Computed values

Task: estimate the optB88-vdW on rev-vdW-DF2 geometries result for an ordered monolayer of the phosphonic acid C10H6F17O3P (R-PO(OH)2 → RPO3* + H2, R = 1H,1H,2H,2H-perfluorodecyl) on bare Rh(111) surface (areal density 3.22 nm⁻², 2-molecule supercell) (remark: not checked against measurements).
Answer: reaction energy per molecule relative to the uncoated surface and gas-phase molecules (negative = favorable) -2.06 eV

Q: What does BEEF-vdW on rev-vdW-DF2 geometries give for an ordered monolayer of the thiol C6H5F9S (R-SH → RS* + H*, R = 1H,1H,2H,2H-perfluorohexyl, H* on a surface anion) on bare (101)-oriented anatase TiO2 substrate (areal density 3.45 nm⁻², 2-molecule supercell) (remark: not checked against measurements; protons moved, so the layer isn't quite the equation's product)?
A: The reaction energy per molecule relative to the uncoated surface and gas-phase molecules (negative = favorable) is -1.05 eV.

Task: estimate the r²SCAN+rVV10 on rev-vdW-DF2 geometries result for an ordered monolayer of the carboxylic acid C7H5F9O2 (R-COOH → RCOO* + H*, R = 1H,1H,2H,2H-perfluorohexyl, H* on a surface anion) on bare GaN(10-10) (2.43 molecules per nm², 2 per cell) (remark: not checked against measurements).
Answer: reaction energy per molecule relative to the uncoated surface and gas-phase molecules (negative = favorable) -4.29 eV

Q: What does rev-vdW-DF2 give for an ordered monolayer of the carboxylic acid C5H10O2 (R-COOH → RCOO* + H*, R = butyl, H* on a surface anion) on bare rutile SnO2(110) (areal density 4.66 nm⁻², 2-molecule supercell) (remark: not checked against measurements; sensitive to the slab's thickness; not every molecule is bonded to the surface; protons moved, so the layer isn't quite the equation's product)?
A: The reaction energy per molecule relative to the uncoated surface and gas-phase molecules (negative = favorable) is -2.08 eV and the grafting energy per unit area from the vapour onto the ungrafted surface (negative = favourable) is -9.7 eV/nm².